Simulation summary

hexagonal CrIr in P-6m2, No. 187
functional: r2SCAN meta-GGA
mean atomic volume: 12.9 Å3/atom

tetragonal rubidium calcium chloride (RbCaCl3) in P4/mbm, No. 127
functional: HSE12
calculated energy gap: 6.94 eV